Relaxed structures from a DFT study of these cases:
- the reaction Al(tfac)2* + F* + Htfac(g) → Al(tfac)3* + HF(g) (tfac = trifluoroacetylacetonate) at a top Al atom (originally bonded to 6 F) on α-AlF3(01-12) at its sixfold site
- the reaction Al(tfac)3* → Al vacancy + Al(tfac)3(g) (tfac = trifluoroacetylacetonate) at a top Al atom (originally bonded to 6 F) on α-AlF3(01-12) at its sixfold site
- the reaction Al* + 3 F* → Al vacancy + AlF3(g) at a top Al atom (originally bonded to 6 F) on α-AlF3(01-12) at its sixfold site
- the reaction Al* + 3 F* + 3 Htfac(g) → Al vacancy + Al(tfac)3(g) + 3 HF(g) (tfac = trifluoroacetylacetonate) at a top Al atom (originally bonded to 6 F) on α-AlF3(01-12) at its sixfold site
- the vacancy left by removing a top Al atom (originally bonded to 6 F) and 3 F on α-AlF3(01-12) at its sixfold site
- the etch reaction AlF3(s) + 3 Htfac(g) → Al(tfac)3(g) + 3 HF(g) (tfac = trifluoroacetylacetonate) of bulk AlF3 (R-3c)
- a top Al atom (originally bonded to 6 F) carrying 2 tfac (the surface has 2 F fewer; tfac = trifluoroacetylacetonate) on α-AlF3(01-12) at its sixfold site
- a top Al atom (originally bonded to 6 F) carrying 3 tfac (the surface has 3 F fewer; tfac = trifluoroacetylacetonate) on α-AlF3(01-12) at its sixfold site

They can include metastable forms and reference structures, such as a clean host or a free molecule. Learned potentials proposed many of the starting structures, and made any amorphous part.

A slab (Al48C15F150H12O6), relaxed in r2SCAN+rVV10 with the first 56 atoms held:
231
Lattice="13.872 0 0 0.5614 13.8607 0 0 0 30" pbc="T T F"
F 6.68 0.451 6
F 13.616 0.451 6.001
F 3.353 3.916 6
F 10.285 3.914 6.001
F 6.958 7.379 6.001
F 13.898 7.383 6
F 3.633 10.847 6
F 10.57 10.849 6
F 1.965 0.369 7.363
F 8.901 0.369 7.363
F 3.991 1.794 7.396
F 10.927 1.794 7.397
F 5.574 3.834 7.363
F 12.509 3.834 7.362
F 0.663 5.26 7.395
F 7.6 5.259 7.396
F 2.246 7.3 7.363
F 9.181 7.299 7.362
F 4.272 8.725 7.396
F 11.207 8.725 7.395
F 5.854 10.765 7.363
F 12.791 10.765 7.363
F 0.944 12.19 7.396
F 7.88 12.19 7.396
Al 0.153 0.141 7.579
Al 7.089 0.141 7.579
Al 3.762 3.606 7.579
Al 10.697 3.606 7.58
Al 0.434 7.072 7.579
Al 7.37 7.071 7.579
Al 4.042 10.536 7.579
Al 10.978 10.537 7.579
Al 3.605 0.18 7.966
Al 10.541 0.18 7.967
Al 0.277 3.646 7.966
Al 7.214 3.645 7.967
Al 3.886 7.111 7.966
Al 10.822 7.111 7.965
Al 0.559 10.576 7.966
Al 7.494 10.576 7.966
F 6.93 1.913 8.076
F 13.866 1.913 8.076
F 2.002 3.298 8.083
F 8.938 3.297 8.086
F 3.603 5.378 8.076
F 10.539 5.378 8.075
F 5.611 6.763 8.085
F 12.546 6.763 8.082
F 7.211 8.843 8.075
F 14.147 8.843 8.077
F 2.283 10.227 8.084
F 9.219 10.228 8.083
F 3.883 12.308 8.076
F 10.819 12.308 8.077
F 5.891 13.693 8.084
F 12.827 13.693 8.084
F 4.156 3.345 9.409
F 11.07 3.35 9.436
F 0.821 6.804 9.412
F 7.749 6.8 9.42
F 11.337 10.229 9.432
F 4.416 10.277 9.423
F 1.105 13.742 9.427
F 7.976 13.762 9.475
F 3.333 0.622 9.618
F 10.253 0.59 9.618
F 6.904 4.059 9.617
F 13.808 4.086 9.597
F 10.504 7.515 9.622
F 3.565 7.551 9.612
F 7.198 10.999 9.619
F 14.12 11.008 9.61
F 12.417 0.614 10.828
F 2.128 4.097 10.792
F 11.516 12.353 10.799
F 0.669 2.026 10.902
F 9.066 4.053 10.913
F 4.274 5.509 10.865
F 11.198 5.457 10.928
F 5.734 7.541 10.88
F 12.668 7.518 10.865
F 7.88 8.94 10.879
F 0.964 8.953 10.855
F 2.417 11.013 10.881
F 9.35 10.962 10.947
F 4.55 12.431 10.889
F 7.588 2.009 10.954
F 5.471 0.613 11.063
Al 3.87 3.766 11.108
Al 0.552 7.223 11.114
Al 7.488 7.206 11.128
Al 4.162 10.691 11.139
Al 0.247 0.281 11.157
Al 10.816 3.697 11.175
Al 11.113 10.665 11.16
Al 7.246 0.261 11.258
Al 7.345 3.74 11.342
Al 0.419 3.765 11.295
Al 4.018 7.234 11.343
Al 0.7 10.686 11.334
Al 10.722 0.219 11.383
Al 3.723 0.305 11.353
Al 10.958 7.19 11.35
Al 7.623 10.672 11.358
F 10.445 2.01 11.617
F 3.464 2.08 11.596
F 12.555 3.424 11.615
F 5.578 3.452 11.613
F 7.096 5.511 11.602
F 14.038 5.53 11.589
F 2.265 6.904 11.62
F 9.203 6.886 11.624
F 3.761 8.992 11.618
F 5.864 10.343 11.591
F 12.837 10.312 11.604
F 7.367 12.417 11.65
F 14.316 12.435 11.617
F 2.524 13.838 11.594
F 9.522 13.75 11.569
F 10.732 8.949 11.651
F 3.527 4.271 12.833
F 14.097 7.718 12.85
F 13.809 0.715 12.946
F 10.533 4.124 12.942
F 7.184 7.659 12.869
F 3.896 11.149 12.901
F 10.849 11.11 12.932
F 7.155 0.652 13.048
F 0.91 3.553 12.981
F 1.149 10.403 13.047
F 11.729 13.701 12.969
F 3.95 0.025 13.077
F 7.727 3.498 13.062
F 11.356 6.887 13.083
F 4.4 6.977 13.075
F 7.902 10.367 13.085
F 12.969 11.024 14.239
F 4.224 2.197 14.331
F 12.707 4.152 14.267
F 1.008 5.672 14.289
F 5.689 4.187 14.355
F 7.903 5.595 14.393
F 1.079 12.591 14.399
F 11.037 2.022 14.483
Al 3.961 3.925 14.462
Al 7.597 7.327 14.504
Al 0.663 7.39 14.477
F 9.354 7.535 14.464
F 2.4 7.638 14.455
F 11.575 8.951 14.478
F 4.528 9.11 14.459
F 8.203 12.467 14.47
Al 0.353 0.476 14.62
F 2.08 0.687 14.598
Al 11.021 3.809 14.598
Al 11.265 10.67 14.566
Al 4.248 10.859 14.566
F 5.991 11.054 14.638
Al 7.301 0.331 14.847
Al 7.423 3.864 14.83
Al 0.595 3.963 14.75
Al 0.804 10.832 14.84
F 5.566 0.027 14.858
Al 3.856 0.444 14.889
F 9.066 0.689 14.93
F 0.224 2.234 14.909
Al 11.116 7.232 14.897
Al 4.173 7.355 14.91
F 9.57 10.35 14.908
Al 7.802 10.757 14.931
F 7.03 2.13 15.073
F 9.268 3.469 15.082
F 2.355 3.607 15.089
F 10.796 5.46 15.146
F 3.824 5.559 15.113
F 5.965 6.991 15.079
F 12.948 6.954 15.112
F 7.443 8.943 15.13
F 0.486 9.016 15.107
F 2.597 10.539 15.109
F 4.048 12.505 15.162
Al 10.073 1.622 16.045
O 11.408 11.519 16.127
O 13.276 0.399 16.155
F 0.272 4.405 16.349
F 7.167 4.338 16.425
F 14.323 11.173 16.446
F 3.798 0.965 16.485
O 11.382 2.982 16.513
F 10.851 7.536 16.53
F 3.912 7.718 16.519
F 7.734 10.99 16.582
O 7.293 0.014 16.661
H 12.514 9.311 16.9
O 10.677 0.275 17.012
O 8.876 2.195 17.214
F 2.127 13.316 17.224
C 13.586 0.926 17.281
C 11.716 11.247 17.326
C 12.244 3.1 17.475
F 5.627 12.548 17.457
H 11.896 5.193 17.598
C 6.674 0.444 17.678
C 12.098 9.873 17.728
C 13.128 2.079 17.891
C 0.781 0.122 18.067
C 7.977 2.481 18.067
H 11.198 9.345 18.062
C 11.325 13.544 18.138
C 12.191 4.366 18.242
C 6.871 1.656 18.312
C 11.618 12.225 18.338
C 6.28 13.294 18.343
H 8.875 4.374 18.441
H 12.814 9.904 18.547
H 13.133 4.585 18.736
F 1.549 0.9 18.835
H 13.642 2.313 18.813
C 8.191 3.682 18.928
F 0.729 13.096 18.869
H 11.408 4.245 19.001
F 4.817 0.031 19.136
H 6.214 1.924 19.125
H 7.245 4.181 19.125
F 7.017 12.474 19.117
F 10.62 1.806 19.277
C 10.498 0.477 19.434
H 11.771 11.892 19.353
F 9.246 0.244 19.859
H 8.615 3.363 19.885
F 11.335 0.119 20.416

A slab (Al48C15F150H12O6), relaxed in r2SCAN+rVV10 with the first 56 atoms held:
231
Lattice="13.872 0 0 0.5614 13.8607 0 0 0 30" pbc="T T F"
F 6.68 0.451 6
F 13.616 0.451 6.001
F 3.353 3.916 6
F 10.285 3.914 6.001
F 6.958 7.379 6.001
F 13.898 7.383 6
F 3.633 10.847 6
F 10.57 10.849 6
F 1.965 0.369 7.363
F 8.901 0.369 7.363
F 3.991 1.794 7.396
F 10.927 1.794 7.397
F 5.574 3.834 7.363
F 12.509 3.834 7.362
F 0.663 5.26 7.395
F 7.6 5.259 7.396
F 2.246 7.3 7.363
F 9.181 7.299 7.362
F 4.272 8.725 7.396
F 11.207 8.725 7.395
F 5.854 10.765 7.363
F 12.791 10.765 7.363
F 0.944 12.19 7.396
F 7.88 12.19 7.396
Al 0.153 0.141 7.579
Al 7.089 0.141 7.579
Al 3.762 3.606 7.579
Al 10.697 3.606 7.58
Al 0.434 7.072 7.579
Al 7.37 7.071 7.579
Al 4.042 10.536 7.579
Al 10.978 10.537 7.579
Al 3.605 0.18 7.966
Al 10.541 0.18 7.967
Al 0.277 3.646 7.966
Al 7.214 3.645 7.967
Al 3.886 7.111 7.966
Al 10.822 7.111 7.965
Al 0.559 10.576 7.966
Al 7.494 10.576 7.966
F 6.93 1.913 8.076
F 13.866 1.913 8.076
F 2.002 3.298 8.083
F 8.938 3.297 8.086
F 3.603 5.378 8.076
F 10.539 5.378 8.075
F 5.611 6.763 8.085
F 12.546 6.763 8.082
F 7.211 8.843 8.075
F 14.147 8.843 8.077
F 2.283 10.227 8.084
F 9.219 10.228 8.083
F 3.883 12.308 8.076
F 10.819 12.308 8.077
F 5.891 13.693 8.084
F 12.827 13.693 8.084
F 4.14 3.342 9.422
F 11.076 3.342 9.413
F 0.815 6.799 9.417
F 7.746 6.807 9.416
F 4.427 10.274 9.417
F 1.126 13.736 9.421
F 11.331 10.253 9.454
F 7.995 13.754 9.453
F 3.331 0.611 9.628
F 10.246 0.575 9.621
F 6.886 4.066 9.61
F 13.832 4.077 9.607
F 3.561 7.54 9.614
F 10.501 7.526 9.617
F 7.198 11.013 9.617
F 14.106 11.005 9.607
F 12.421 0.601 10.813
F 2.127 4.076 10.847
F 2.411 10.997 10.848
F 0.683 2.016 10.899
F 7.59 2.018 10.934
F 9.054 4.064 10.87
F 4.262 5.495 10.89
F 11.194 5.464 10.885
F 5.723 7.542 10.87
F 12.664 7.513 10.872
F 0.952 8.943 10.858
F 7.876 8.954 10.867
F 4.561 12.43 10.894
F 11.509 12.364 10.862
F 5.483 0.618 11.006
F 9.354 10.984 10.959
Al 0.261 0.276 11.137
Al 10.81 3.711 11.135
Al 3.87 3.752 11.13
Al 0.544 7.21 11.123
Al 7.48 7.219 11.124
Al 4.159 10.684 11.123
Al 7.247 0.272 11.207
Al 11.11 10.668 11.207
Al 0.412 3.75 11.327
Al 7.34 3.758 11.333
Al 4.013 7.225 11.347
Al 10.95 7.191 11.347
Al 0.694 10.677 11.323
Al 7.629 10.685 11.349
Al 10.722 0.24 11.393
Al 3.751 0.295 11.371
F 10.433 2.029 11.587
F 3.484 2.057 11.629
F 5.578 3.443 11.607
F 12.543 3.415 11.592
F 7.082 5.527 11.589
F 14.04 5.515 11.607
F 2.26 6.9 11.621
F 9.191 6.891 11.617
F 3.765 8.987 11.614
F 12.835 10.316 11.618
F 5.868 10.355 11.597
F 7.368 12.437 11.642
F 14.335 12.434 11.602
F 2.553 13.835 11.638
F 9.506 13.78 11.588
F 10.72 8.949 11.651
F 13.781 0.733 12.899
F 10.509 4.147 12.873
F 3.541 4.213 12.875
F 7.158 7.697 12.858
F 14.091 7.685 12.861
F 3.839 11.159 12.856
F 7.095 0.701 13.021
F 0.86 3.507 13.032
F 7.689 3.529 13.045
F 1.116 10.387 13.033
F 10.86 11.088 13.002
F 11.691 13.802 13.001
F 4.149 0.043 13.11
F 11.337 6.856 13.07
F 4.392 6.958 13.078
F 7.973 10.39 13.067
F 12.69 4.25 14.222
F 12.961 11.134 14.297
F 1.173 12.584 14.291
F 2.139 0.697 14.372
F 5.672 4.176 14.423
F 7.828 5.646 14.377
F 0.979 5.655 14.417
F 9.327 7.543 14.43
F 2.381 7.637 14.429
F 11.517 8.952 14.365
F 4.542 9.095 14.421
F 5.979 11.06 14.397
F 8.093 12.552 14.439
Al 0.437 0.463 14.512
F 4.245 2.18 14.528
Al 10.948 3.843 14.523
Al 3.936 3.921 14.524
Al 0.643 7.383 14.499
Al 7.57 7.371 14.497
Al 4.246 10.829 14.497
Al 11.284 10.65 14.678
Al 7.282 0.425 14.751
Al 0.496 3.921 14.821
Al 0.813 10.835 14.821
Al 3.861 0.408 14.925
Al 7.462 3.909 14.858
Al 11.094 7.253 14.884
Al 4.146 7.358 14.909
Al 7.752 10.81 14.874
F 0.188 2.122 15.005
F 7.071 2.157 15.041
F 11.34 2.288 14.954
F 9.231 3.614 14.993
F 2.614 10.504 15.043
F 9.537 10.547 15.015
F 2.306 3.595 15.111
F 3.799 5.565 15.142
F 5.944 7.048 15.1
F 12.916 6.999 15.127
F 0.466 9.033 15.093
F 7.462 8.998 15.114
F 4.097 12.469 15.121
F 5.623 0.115 15.221
F 10.807 5.484 15.175
F 8.806 0.491 15.598
F 14.035 13.858 16.068
F 14.013 4.263 16.427
O 11.637 10.88 16.386
F 0.635 11.238 16.432
F 3.425 0.746 16.511
F 7.197 4.338 16.466
F 10.8 7.675 16.484
F 3.861 7.76 16.503
F 7.393 11.114 16.482
O 11.01 0.28 17.198
H 12.861 8.751 17.252
O 9.522 12.557 17.384
Al 9.176 0.522 17.454
C 13.289 0.524 17.523
C 11.9 1.122 17.53
O 9.461 2.39 17.487
C 11.462 10.323 17.53
O 7.36 0.953 17.591
F 0.427 1.321 17.692
H 4.853 1.568 17.738
H 5.722 3.112 17.679
H 9.416 4.87 17.662
C 10.486 3.042 17.828
C 11.767 2.436 17.9
H 11.193 5.076 17.874
C 12.559 9.452 18.026
H 12.638 3.035 18.122
C 10.316 4.487 18.141
H 13.42 10.097 18.223
C 9.441 11.595 18.194
F 13.983 13.299 18.21
C 5.51 2.232 18.3
C 10.338 10.548 18.327
C 6.817 1.584 18.556
H 12.278 8.914 18.927
F 7.349 12.484 18.945
H 5.026 2.559 19.217
H 10.183 4.575 19.226
H 10.196 9.886 19.17
C 8.288 11.586 19.224
O 9.395 0.487 19.309
F 7.716 10.379 19.297
C 7.423 1.701 19.827
C 8.64 1.126 20.112
F 8.771 11.87 20.456
H 6.895 2.228 20.606
F 10.287 2.146 21.431
C 9.25 1.282 21.505
F 9.72 0.123 21.964
F 8.384 1.769 22.402

A slab (Al48C15F150H12O6), relaxed in r2SCAN+rVV10 with the first 56 atoms held:
231
Lattice="13.872 0 0 0.5614 13.8607 0 0 0 30" pbc="T T F"
F 6.68 0.451 6
F 13.616 0.451 6.001
F 3.353 3.916 6
F 10.285 3.914 6.001
F 6.958 7.379 6.001
F 13.898 7.383 6
F 3.633 10.847 6
F 10.57 10.849 6
F 1.965 0.369 7.363
F 8.901 0.369 7.363
F 3.991 1.794 7.396
F 10.927 1.794 7.397
F 5.574 3.834 7.363
F 12.509 3.834 7.362
F 0.663 5.26 7.395
F 7.6 5.259 7.396
F 2.246 7.3 7.363
F 9.181 7.299 7.362
F 4.272 8.725 7.396
F 11.207 8.725 7.395
F 5.854 10.765 7.363
F 12.791 10.765 7.363
F 0.944 12.19 7.396
F 7.88 12.19 7.396
Al 0.153 0.141 7.579
Al 7.089 0.141 7.579
Al 3.762 3.606 7.579
Al 10.697 3.606 7.58
Al 0.434 7.072 7.579
Al 7.37 7.071 7.579
Al 4.042 10.536 7.579
Al 10.978 10.537 7.579
Al 3.605 0.18 7.966
Al 10.541 0.18 7.967
Al 0.277 3.646 7.966
Al 7.214 3.645 7.967
Al 3.886 7.111 7.966
Al 10.822 7.111 7.965
Al 0.559 10.576 7.966
Al 7.494 10.576 7.966
F 6.93 1.913 8.076
F 13.866 1.913 8.076
F 2.002 3.298 8.083
F 8.938 3.297 8.086
F 3.603 5.378 8.076
F 10.539 5.378 8.075
F 5.611 6.763 8.085
F 12.546 6.763 8.082
F 7.211 8.843 8.075
F 14.147 8.843 8.077
F 2.283 10.227 8.084
F 9.219 10.228 8.083
F 3.883 12.308 8.076
F 10.819 12.308 8.077
F 5.891 13.693 8.084
F 12.827 13.693 8.084
F 4.148 3.343 9.414
F 0.824 6.802 9.409
F 7.738 6.804 9.415
F 4.422 10.27 9.417
F 11.337 10.25 9.44
F 1.12 13.739 9.426
F 11.057 3.348 9.451
F 8.003 13.759 9.466
F 3.317 0.627 9.615
F 10.26 0.572 9.627
F 6.913 4.057 9.62
F 13.823 4.084 9.601
F 10.483 7.519 9.607
F 3.554 7.55 9.61
F 7.192 11.001 9.619
F 14.105 11.017 9.607
F 12.43 0.612 10.84
F 2.127 4.082 10.831
F 12.663 7.513 10.824
F 11.517 12.36 10.847
F 0.691 2.022 10.891
F 9.067 4.063 10.945
F 11.186 5.447 10.91
F 4.261 5.507 10.873
F 5.714 7.545 10.866
F 7.866 8.948 10.872
F 0.952 8.961 10.858
F 2.408 11.01 10.86
F 9.345 10.977 10.949
F 4.555 12.429 10.862
F 5.487 0.619 10.976
F 7.601 2.017 10.962
Al 0.268 0.288 11.147
Al 3.875 3.761 11.116
Al 0.537 7.221 11.107
Al 7.472 7.213 11.122
Al 4.158 10.692 11.121
Al 7.253 0.268 11.237
Al 10.815 3.698 11.215
Al 11.103 10.666 11.183
Al 3.757 0.302 11.335
Al 0.413 3.757 11.307
Al 4.004 7.235 11.341
Al 10.945 7.184 11.315
Al 0.688 10.696 11.324
Al 10.73 0.227 11.403
Al 7.348 3.752 11.355
Al 7.624 10.676 11.358
F 10.442 2.003 11.621
F 3.486 2.067 11.614
F 5.58 3.449 11.61
F 12.561 3.409 11.608
F 7.075 5.524 11.596
F 14.04 5.521 11.598
F 2.251 6.911 11.615
F 9.184 6.891 11.604
F 10.716 8.947 11.61
F 3.756 8.998 11.614
F 12.831 10.324 11.621
F 5.86 10.357 11.606
F 7.367 12.422 11.642
F 14.331 12.452 11.616
F 2.557 13.838 11.621
F 9.522 13.762 11.602
F 3.538 4.252 12.845
F 14.079 7.723 12.831
F 13.831 0.758 12.943
F 7.125 7.682 12.854
F 3.851 11.176 12.862
F 4.138 0.016 13.045
F 7.083 0.664 13.022
F 0.859 3.482 13.015
F 10.575 4.07 12.991
F 11.378 6.851 12.999
F 10.834 11.098 12.966
F 11.755 13.75 13.004
F 7.704 3.551 13.075
F 4.359 6.975 13.08
F 7.948 10.347 13.085
F 1.104 10.461 13.052
F 11.553 8.94 14.154
F 2.205 0.766 14.294
F 12.692 4.119 14.324
F 0.955 5.667 14.265
F 9.314 7.621 14.277
F 12.922 11.199 14.294
F 4.306 2.208 14.406
F 5.694 4.209 14.372
F 4.467 9.119 14.429
F 8.122 12.472 14.379
F 1.06 12.656 14.414
Al 3.972 3.937 14.477
F 7.837 5.664 14.491
Al 0.614 7.396 14.468
Al 7.574 7.384 14.487
F 2.351 7.631 14.481
Al 4.221 10.861 14.513
F 5.964 11.037 14.53
Al 0.54 0.518 14.555
Al 11.288 10.59 14.603
F 9.167 0.517 14.744
F 10.995 2.069 14.665
Al 10.946 3.874 14.748
Al 7.37 0.341 14.787
Al 3.917 0.451 14.834
Al 0.561 3.956 14.763
Al 11.073 7.309 14.773
Al 0.768 10.849 14.842
Al 7.44 3.891 14.875
Al 4.133 7.367 14.915
Al 7.777 10.792 14.904
F 5.614 0.078 15.024
F 2.345 3.566 15.037
F 10.717 5.607 15.023
F 0.437 9.06 15.036
F 9.591 10.549 15.034
F 0.191 2.139 15.062
F 7.151 2.111 15.054
F 9.201 3.663 15.097
F 3.802 5.563 15.133
F 12.899 6.994 15.086
F 5.928 7.084 15.074
F 2.573 10.581 15.077
F 4.062 12.519 15.105
F 7.481 8.991 15.159
Al 10.385 0.952 15.968
O 11.782 10.36 16.292
F 3.563 0.857 16.435
F 0.396 4.424 16.373
F 10.749 7.778 16.354
F 0.759 0.11 16.464
O 12.144 0.955 16.539
O 11.457 3.679 16.518
F 7.068 4.226 16.487
F 3.873 7.755 16.518
F 7.545 11.094 16.539
F 0.513 11.223 16.457
O 7.536 0.03 16.597
O 10.889 13.103 16.69
O 9.466 1.965 17.107
C 12.925 1.477 17.422
C 12.148 3.811 17.547
F 13.192 8.462 17.457
C 11.861 10.451 17.535
C 6.974 0.445 17.648
H 11.724 5.899 17.696
C 0.193 0.529 17.751
H 5.509 13.807 17.766
C 8.532 2.325 17.908
C 11.048 12.763 17.922
C 12.902 2.69 18.039
F 9.304 4.588 17.968
H 6.613 12.447 18.024
C 7.381 1.662 18.245
C 12.229 5.115 18.256
C 12.539 9.276 18.277
C 11.444 11.492 18.338
F 14.243 13.269 18.31
C 6.446 13.5 18.251
F 1.203 1.041 18.404
H 13.277 5.373 18.412
C 8.882 3.578 18.72
H 10.81 0.829 18.837
H 13.643 2.886 18.8
H 6.772 2.079 19.032
F 11.624 8.562 18.953
C 10.836 13.758 19.02
H 9.215 0.15 19.086
H 11.764 5.014 19.24
F 13.419 9.744 19.179
H 6.345 13.682 19.319
H 11.573 11.352 19.4
F 7.877 4.008 19.48
F 9.909 3.249 19.559
H 11.151 13.354 19.978

A slab (Al48C15F150H12O6), relaxed in r2SCAN+rVV10 with the first 56 atoms held:
231
Lattice="13.872 0 0 0.5614 13.8607 0 0 0 30" pbc="T T F"
F 6.68 0.451 6
F 13.616 0.451 6.001
F 3.353 3.916 6
F 10.285 3.914 6.001
F 6.958 7.379 6.001
F 13.898 7.383 6
F 3.633 10.847 6
F 10.57 10.849 6
F 1.965 0.369 7.363
F 8.901 0.369 7.363
F 3.991 1.794 7.396
F 10.927 1.794 7.397
F 5.574 3.834 7.363
F 12.509 3.834 7.362
F 0.663 5.26 7.395
F 7.6 5.259 7.396
F 2.246 7.3 7.363
F 9.181 7.299 7.362
F 4.272 8.725 7.396
F 11.207 8.725 7.395
F 5.854 10.765 7.363
F 12.791 10.765 7.363
F 0.944 12.19 7.396
F 7.88 12.19 7.396
Al 0.153 0.141 7.579
Al 7.089 0.141 7.579
Al 3.762 3.606 7.579
Al 10.697 3.606 7.58
Al 0.434 7.072 7.579
Al 7.37 7.071 7.579
Al 4.042 10.536 7.579
Al 10.978 10.537 7.579
Al 3.605 0.18 7.966
Al 10.541 0.18 7.967
Al 0.277 3.646 7.966
Al 7.214 3.645 7.967
Al 3.886 7.111 7.966
Al 10.822 7.111 7.965
Al 0.559 10.576 7.966
Al 7.494 10.576 7.966
F 6.93 1.913 8.076
F 13.866 1.913 8.076
F 2.002 3.298 8.083
F 8.938 3.297 8.086
F 3.603 5.378 8.076
F 10.539 5.378 8.075
F 5.611 6.763 8.085
F 12.546 6.763 8.082
F 7.211 8.843 8.075
F 14.147 8.843 8.077
F 2.283 10.227 8.084
F 9.219 10.228 8.083
F 3.883 12.308 8.076
F 10.819 12.308 8.077
F 5.891 13.693 8.084
F 12.827 13.693 8.084
F 4.145 3.343 9.413
F 0.822 6.8 9.41
F 7.742 6.804 9.415
F 11.338 10.244 9.435
F 4.42 10.269 9.415
F 1.122 13.736 9.425
F 11.056 3.358 9.458
F 7.997 13.763 9.472
F 3.329 0.625 9.618
F 10.263 0.578 9.623
F 6.913 4.058 9.619
F 13.82 4.083 9.601
F 3.55 7.549 9.61
F 10.487 7.517 9.612
F 7.189 11.007 9.616
F 14.105 11.017 9.606
F 12.435 0.612 10.834
F 2.122 4.079 10.828
F 12.661 7.513 10.831
F 11.526 12.36 10.828
F 0.69 2.019 10.888
F 9.068 4.067 10.947
F 4.255 5.505 10.874
F 11.185 5.452 10.945
F 5.711 7.543 10.862
F 0.951 8.958 10.854
F 7.865 8.951 10.863
F 2.408 11.009 10.856
F 9.345 10.975 10.945
F 4.556 12.428 10.867
F 5.494 0.621 11.01
F 7.602 2.015 10.967
Al 0.27 0.285 11.145
Al 3.871 3.758 11.115
Al 0.536 7.218 11.107
Al 7.471 7.217 11.12
Al 4.156 10.689 11.119
Al 10.812 3.697 11.227
Al 11.105 10.672 11.169
Al 3.76 0.3 11.341
Al 7.263 0.267 11.255
Al 0.409 3.753 11.307
Al 4.002 7.232 11.34
Al 10.944 7.192 11.326
Al 0.69 10.692 11.32
Al 10.735 0.227 11.396
Al 7.347 3.752 11.351
Al 7.619 10.679 11.352
F 10.439 2 11.619
F 3.484 2.065 11.614
F 12.558 3.407 11.609
F 5.577 3.451 11.603
F 7.077 5.527 11.593
F 14.039 5.519 11.599
F 2.248 6.911 11.618
F 9.184 6.903 11.615
F 3.753 8.994 11.613
F 10.721 8.957 11.624
F 12.833 10.323 11.614
F 5.855 10.353 11.596
F 7.367 12.424 11.647
F 14.334 12.447 11.619
F 9.533 13.747 11.587
F 2.557 13.835 11.619
F 3.516 4.243 12.841
F 7.123 7.698 12.847
F 14.075 7.725 12.835
F 13.835 0.755 12.941
F 10.839 11.118 12.949
F 3.852 11.166 12.866
F 0.841 3.47 13.018
F 10.577 4.049 13.012
F 11.38 6.9 13.023
F 1.123 10.436 13.043
F 11.756 13.748 12.993
F 4.124 0.012 13.053
F 7.149 0.647 13.055
F 7.711 3.54 13.063
F 4.36 6.97 13.078
F 7.912 10.358 13.077
F 0.939 5.651 14.246
F 2.204 0.766 14.312
F 5.68 4.202 14.3
F 9.312 7.629 14.317
F 11.596 8.963 14.271
F 12.941 11.135 14.262
F 4.301 2.201 14.427
F 12.675 4.092 14.351
F 7.825 5.671 14.427
F 4.468 9.11 14.438
F 8.143 12.468 14.436
F 1.064 12.643 14.394
Al 3.963 3.927 14.471
Al 0.62 7.377 14.463
Al 7.563 7.384 14.479
F 2.355 7.608 14.479
Al 4.221 10.854 14.517
Al 0.539 0.508 14.552
Al 11.264 10.629 14.581
F 5.96 11.044 14.551
Al 7.383 0.342 14.847
Al 3.919 0.44 14.848
F 10.922 2.076 14.783
Al 0.548 3.942 14.769
Al 7.417 3.907 14.847
Al 10.926 3.869 14.783
Al 11.067 7.314 14.8
Al 0.778 10.839 14.821
F 9.197 0.446 14.929
Al 4.137 7.351 14.916
F 9.553 10.433 14.94
Al 7.769 10.779 14.911
F 5.618 0.072 15.004
F 2.332 3.557 15.033
F 10.734 5.615 15.028
F 0.171 2.124 15.071
F 7.171 2.124 15.05
F 9.173 3.728 15.103
F 3.801 5.548 15.135
F 12.914 6.997 15.124
F 5.923 7.061 15.072
F 0.458 9.039 15.062
F 2.573 10.567 15.084
F 4.051 12.51 15.107
F 7.435 8.982 15.151
Al 10.305 1.048 16.191
O 11.525 10.968 16.289
F 0.704 0.09 16.447
F 6.983 4.287 16.432
F 0.394 4.444 16.371
F 10.767 7.777 16.391
F 0.494 11.216 16.433
F 3.572 0.832 16.452
F 3.87 7.735 16.521
O 12.086 0.96 16.637
O 11.436 3.718 16.57
F 7.578 11.071 16.551
O 7.45 0.104 16.665
H 12.882 8.907 16.975
O 9.35 2.176 17.156
O 10.668 13.397 17.206
C 12.919 1.497 17.459
C 11.849 10.708 17.479
C 12.152 3.835 17.584
C 6.922 0.528 17.73
H 11.759 5.924 17.735
C 0.199 0.554 17.755
C 12.532 9.441 17.848
F 9.179 4.747 17.928
H 5.491 13.783 17.921
C 8.399 2.491 17.955
C 12.937 2.725 18.044
H 6.674 12.495 18.182
F 1.241 1.076 18.341
C 7.28 1.777 18.29
C 12.218 5.127 18.318
C 11.02 12.867 18.31
H 11.823 8.802 18.381
F 14.28 13.304 18.355
C 6.455 13.543 18.387
H 13.365 9.672 18.514
C 11.552 11.62 18.51
H 13.255 5.364 18.554
C 8.66 3.804 18.711
H 13.711 2.933 18.767
H 6.661 2.171 19.081
F 7.568 4.289 19.299
H 11.675 5.016 19.261
F 10.658 1.104 19.397
H 11.807 11.33 19.516
H 6.38 13.743 19.455
C 10.795 13.704 19.579
F 9.572 3.571 19.693
F 9.488 13.748 19.884
F 11.438 13.223 20.65
